formula & symmetry & case & theory & remark & result \\
\hline
wurtzite (B4) ZnO with a bare (10-10) surface & - & reacted H2S (split into SH (on Zn) and H (on O)), coverage 0.75 per nm² & r2SCAN on r2SCAN+rVV10 geometries & other products may be lower & shift of the vacuum level by the adsorbate (relative to the adsorbate-free surface) -0.13 eV \\
single aluminum adatom at the B-type step edge, with its triangular microfacet, on osmium (0001) & - & - & RPBE & the same calculation in r2SCAN+rVV10 missed its lab check on metal adatoms & adsorption energy at the step's foot, from the free atom (negative if bound) -4.347 eV \\
hydroxylated (001) surface of monoclinic HfO2 with 7.6 bridging OH groups per nm² & - & surface Hf atom (bonded to 6 O, and to F of the adsorbate; 1.0 Å below the adsorbate-free surface's top heavy atom) beside reacted HF (split into F (on Hf) and H (on O)), coverage 0.95 per nm² & r2SCAN+rVV10 & other products may be lower & shortest bond length Hf-O 2.06 Å; longest bond length Hf-O 2.27 Å; bond length Hf-F (to the adsorbate) 1.99 Å \\
gaseous CH2ClCH2Cl & - & name: 1,2-dichloroethane & binary-encounter-Bethe (BEB) theory on G0W0 levels//ωB97X-D3(BJ) & not checked against measurements & electron energy at the peak of the ionization cross section 71 eV \\
reaction Cu(Me-amd)* → Cu(CH3NC(CH3)NCH2)* + H* on Al-terminated θ-CuAl2(001) precovered with 6.2 C2H5 per nm² & - & 1.46 nm² cell, Me-amd: N,N'-dimethylacetamidinate & RPBE//rev-vdW-DF2 & the layer has a lower arrangement that the search missed; the surface itself rearranges; the layer rearranges into a higher form than its reference, and a lower one may exist & energy of the transition state relative to the gas-phase reactant 1.83 eV; energy of the transition state less that on the clean surface, both relative to the gas 3.94 eV \\
ZnTe & F-43m & Bi on Te's site & r2SCAN+rVV10 with HSE06 band edges & spin-orbit coupling matters here, and is left out; this method missed its lab check & transition level above valence band (+1/0) 0.21 eV; transition level below conduction band (+1/0) 2.11 eV; transition level above valence band (0/-1) 0.67 eV; transition level below conduction band (0/-1) 1.66 eV \\
non-crystalline In-Zn oxide of metal composition In:Zn = 1:1 & - & Zn atom (bonded to 4 O; 3.94 Å from the defect) at an O vacancy holding one H (charge +1; as H on metal; the missing O was bonded to 1 In and 3 Zn; nearest metals In at 1.8 Å, Zn at 2.1 Å, Zn at 2.3 Å, Zn at 3.1 Å and Zn at 3.3 Å) & LAK on r2SCAN geometries & such values missed their lab check; a learned potential made the glass; includes a lasting rearrangement of the glass; the sign means little, as η is near 1 & quadrupole coupling C_Q of ⁶⁷Zn 17.5 MHz \\
NiSi2 & Fm-3m & dissolved Ga, rich limits set by the pure elements or spontaneous vacancies, ignoring other compounds & RPBE on r2SCAN geometries & not checked against measurements & equilibrium activation energy of diffusion as an interstitial, from its most stable site (Ni-rich) 5.46 eV; equilibrium activation energy of diffusion as an interstitial, from its most stable site (Si-rich) 4.99 eV \\
quartz (SiO2) & P3221 & Ge atom occupying a Si lattice site adjacent to an Al atom occupying a Si lattice site (Ge_Si–Al_Si), net spin 2 μB at charge +1 and 1 μB at charge 0, in a metastable form at charge +1 & HISS & the pair isn't bound at some charges; the carrier changes its orbital on the way; such barriers missed their lab check, and real ones can be far lower & classical capture barrier from the configuration-coordinate curves (hole capture at charge 0) 0.13 eV \\
SiH3 adsorbed on Ru/Si-terminated CsCl-type RuSi(110) precovered with 14.4 Si per nm² & - & 0.97 nm² cell & r2SCAN+rVV10//rev-vdW-DF2 & the same calculation in rev-vdW-DF2 missed its lab check on clean surfaces; the surface itself rearranges & formation energy (against SiH4(g) and H2(g)) -0.40 eV; change in adsorption energy from the clean surface (positive if weaker) 1.06 eV \\
the second transition state in the aqueous oxidation of the Si-H bond of SiH-H on an edge of a ten-atom cage cut from silicon and capped with H, as on a (100) face (a cluster model of silicon) by H2O2 with NH3 & - & 3 further explicit waters, etchant at 1 mol/L, its parts already together, multistep oxidation; at this point: H-O forms, Si-H breaks, O-O breaks and H transfer & ωB97M-V/SMD//B3LYP-D4 & probably too high, as this functional overestimates saddles with a long O-O bond & Si-H Wiberg bond order (bond to the leaving group) 0.56; intrinsic atomic orbital charge on the central Si 0.58 e; intrinsic atomic orbital charge on the leaving H -0.12 e \\
zinc-blende AlAs & F-43m & Cr atom occupying an Al lattice site (Cr_Al), charge -1, 4 unpaired electrons, no free-carrier scattering, 1e20 defects/cm³ & r2SCAN + T-matrix and Boltzmann transport & this method missed its lab check on dopants that give free carriers; leaves out scattering by the defect's spin or reorientation & mean phonon-defect scattering rate from the mass change alone (0.5 THz) 0.0018 ns⁻¹; mean phonon-defect scattering rate from the mass change alone (1 THz) 0.033 ns⁻¹; mean phonon-defect scattering rate from the mass change alone (1.5 THz) 0.22 ns⁻¹; mean phonon-defect scattering rate from the mass change alone (2 THz) 1.2 ns⁻¹; mean phonon-defect scattering rate from the mass change alone (3 THz) 9.7 ns⁻¹; mean phonon-defect scattering rate from the mass change alone (4 THz) 6.1 ns⁻¹ \\
gaseous SnMeI & - & name: iodo(methyl)tin & G0W0@ωB97X-D3(BJ)//ωB97X-D3(BJ) & - & binding energy of occupied level 1 (counted from the highest, with levels of like energy grouped) 8.5 eV \\
unpassivated (110) face of rutile-structured GeO2 & - & ordered monolayer of the phosphonic acid C8H19O3P (R-PO(OH)2 → RPO3H* + H*, R = octyl, H* on a surface anion), 3.74 molecules per nm², 2 per cell & r2SCAN+rVV10 on rev-vdW-DF2 geometries & not checked against measurements; sensitive to the slab's thickness; a proton has passed between the heads, so the equation gives their average form & reaction energy per molecule (from the uncoated surface and the gas, negative if favourable) -3.50 eV \\
alpha-Al2O3 & R-3c & Si atom occupying an Al lattice site adjacent to a Cl atom occupying an O lattice site (Si_Al–Cl_O), charge +1, spin 1/2, about C1 symmetry, nucleus: Si with 3 O at 1.68 to 1.73 Å and 1 Cl at 2.38 Å, part of the defect and with the most spin & hybrid DFT (HSE06) & this charge is never the stable one; the isotropic part lacks core polarization & principal ²⁹Si hyperfine value (smallest in size) -2219 MHz; principal ²⁹Si hyperfine value (middle in size) -2220 MHz; principal ²⁹Si hyperfine value (largest in size) -2373 MHz \\
Cu3Al & Pmmn & free-standing 0.49 nm diameter [001] nanowire, with the a axis shorter than b, 7 atoms per repeat, as Al2Cu5 & DFT (r2SCAN) & not checked against measurements; partly reconstructed from the ideal cut; magnetic here, unlike the bulk, perhaps spuriously & excess energy over the bulk crystal (0 K, surplus atoms referred to Al metal) 1.211 eV/atom; excess energy per nominal surface area (0 K, surplus atoms referred to Al metal) 1.97 J/m² \\
CH3CCHC* → CH2CCHC* + H* on Rh(100) & - & - & optB88-vdW//rev-vdW-DF2 & not checked against measurements & reaction energy (each species adsorbed separately) -0.06 eV \\
intermediate in the aqueous cleavage of the Si-O bond of Si(OSiH3)2(SiH3)-OSiH3 (a cluster model of silicon's native oxide) by H3PO4 & - & 3 further explicit waters, etchant at 1 mol/L, associative path; at this point: adduct & B3LYP-D4/C-PCM & - & Si-O distance (bond to the leaving group) 1.687 Å \\
InAlP2 & P-4m2 & Sn atom occupying an Al lattice site (Sn_Al) & hybrid DFT (HSE06) & - & distance from the Sn atom to its nearest neighbour, P (charge +1) 2.51 Å; displacement of the Sn atom from the lattice site (charge +1) 0.00 Å; distance from the Sn atom to its nearest neighbour, P (charge 0) 2.58 Å; displacement of the Sn atom from the lattice site (charge 0) 0.14 Å; distance from the Sn atom to its nearest neighbour, P (charge -1) 2.66 Å; displacement of the Sn atom from the lattice site (charge -1) 0.41 Å \\
an extra N atom in amorphous Mo2C & - & mean over cells & r2SCAN on a learned potential's geometries & a learned potential made the glass; too high, as those sites weren't relaxed in DFT & median energy of its other sites above the most stable 2.81 eV \\
amorphous Si3N4 with 4.3 F and 4.3 NH per nm² & - & etch step F2(g) → F (on a further H) + F (on a further Si), with the surface's N-Si and Si-N and N-H and Si-N parted, which frees HF, with the surface's N-Si, N-Si and N-N formed (the first reaction of F2 near the Si-N back bond (to *NH) of (*N)2(*NH)SiF), at a site with one Si that starts bonded to F at 1.59, N at 1.69, N at 1.80 and N at 1.84 Å, 1.16 nm² cell & HSE06-D3(BJ)//r2SCAN+rVV10 & one patch of a glass that a learned potential made; one site of one small amorphous model; the surface is metastable, as it has a lower form & theoretical gap of the thin slab with its surface states (before the step) 4.97 eV; highest occupied level of the slab (before the step, relative to vacuum) -6.93 eV; lowest unoccupied level of the slab (before the step, relative to vacuum) -1.96 eV \\
Al3O3N (amorphous) & - & reaction Al-O + NH3 → Al-NH2 + H-O of one molecule with one Al-O bond, at one 1.77 Å bond picked as typical, with the attacked Al bonded to 3 O and 1 N, and the leaving O to 3 Al at angles of 112° and 114° to the bond & PBE0-D3(BJ) on r2SCAN+rVV10 geometries & barely checked against measurements; a learned potential made the glass; other bonds change too; probably about 0.2 eV too low, to judge by coupled cluster on molecules; the search is unsure in glasses with a metal; the attacked bond doesn't fully break; a higher saddle may lie on the way & transition-state energy (relative to the free gas and the empty glass) 2.98 eV \\
atomic H on mixed-terminated (Ni/Si) NiSi(111) precovered with 2.6 PF3 species per nm² & - & 1.16 nm² cell & rev-vdW-DF2 & this method missed its lab check on clean surfaces & formation energy (against H2(g)) -0.75 eV; change in adsorption energy from the clean surface (positive if weaker) -0.14 eV \\
gas-phase ion-pair dissociation e⁻ + TaF4(NiPr2) → TaF3(NiPr2)⁺ (rearranged) + F⁻ + e⁻ & - & - & B2GP-PLYP-D3(BJ)//ωB97X-D3(BJ) & not checked against measurements & thermochemical threshold energy at 0 K 8.69 eV \\